[r2SCAN+rVV10] C14H20CuN10O8 (space group P-1): valence band effective density of states Nv at 300 K = 5e+20 per cm³, E(VB) − E(VB−1) in the spin channel of the valence-band maximum = 0.02 eV, E_VBM − E_VBM(opposite spin) = 0.05 eV
[r2SCAN meta-GGA] Cr2FeAl (space group F-43m): valence band effective density of states Nv at 300 K = 5.7e+20 per cm³, E(VB) − E(VB−1) in the spin channel of the valence-band maximum = 0.22 eV, E_VBM − E_VBM(opposite spin) = 0.12 eV